Simulation summary

According to DFT-HSE06, Ag2CuCoO4 in P2/m has a free path beyond which half of the heat is carried at 300 K by the Boltzmann equation in HSE06 of 58.7 nm and a share of the heat-carrying phonons' scattering that is by four-phonon collisions at 300 K by the Boltzmann equation in HSE06 of 14.2 %. According to DFT-r2SCAN, La3Mg4Si4 in Immm, #71 has a net magnetic moment of 0.09 μB/atom. At the r2SCAN+rVV10 level, magnesium hafnate in R-3, #148 shows a net magnetic moment of 0.00 μB/atom. At the r2SCAN+rVV10 level, Sc2ZrTe4 in C2/m, #12 shows a density of 5.82 g/cm³, an energy above competing phases of 30 meV/atom, a cohesive energy of 4.80 eV/atom and a states at Fermi level of 0.23 per eV per atom. According to HSE06+D3, GaSeCl in Pnnm, #58 has a computed least direct gap of 3.76 eV, a density of 4.16 g/cm³ and an energy above competing phases of -33 meV/atom. When GaSeCl (phase not stated) is measured, the density is 3.54 g/cm³. According to DFT-HSE06, sodium germanate in P2_12_12_1, #19 has a formation energy of -1.77 eV/atom. At the DFT-HSE06 level, InSbS4 in P2/m shows a computed least direct gap of 1.27 eV. According to r2SCAN+rVV10, Na2In2GeS6 in Cc has a net magnetic moment of 0.00 μB/atom. At the derived from displacements and Berry phases for the dielectric response (r2SCAN+U) level, MgNiGe2O6 in R3 shows a mean frequency of the polar vibrations of 389 cm⁻¹. At the DFT-HSE06 level, Bi3Mo2SbO12 in P1, #1 shows a computed least direct gap of 3.02 eV. According to DFT-r2SCAN, MgAlBO4 in Pnma has a bulk modulus of 180 GPa. At the DFT-r2SCAN level, the (100) surface of ZnBe2Se3 in Imm2 shows an ionization energy of 6.16 eV.